Calculated properties

BiRuFe2O6 in R3
functional: SCAN
mean density of states in a window of roughly ±0.2 eV centred on EF: 0.453 states/eV per atom
DOS spin polarization near EF: -99.72 %
maximum local spin moment: 3.910 μB

CdSnSe2 in P4mm
functional: DFT (LDA)
remark: doubtful
mean density of states in a window of roughly ±0.2 eV centred on EF: 0.245 states/eV per atom